Crystal  Case  Method  Remark  Result
low-k organosilicate glass (SiCOH) with a 1:1 CH3:Si ratio (Si22C22O33H66 supercell)  reaction Si-O + HBr → Si-Br + H-O of one molecule with one Si-O bond, attack on Si bonded to 3 O and 1 C, cleaving one typical 1.63 Å bond to O that bridges 2 Si at 148°  transition-state theory on r²SCAN+rVV10  not checked against measurements; the glass is a bond-switching model; rough, as the saddle's unstable mode wasn't resolved; no tunnelling or back reaction  log10 of the attempt frequency in s⁻¹ at 900 °C, including the zero-point energy factor 11.8
2×1-reconstructed Si(100) with both atoms of each dimer terminated by one H apiece  SnCl4 adsorbed, cell footprint 1.18 nm²  r²SCAN+rVV10  not checked against measurements  energy change on adsorption of the intact molecule (negative if bound) -0.38 eV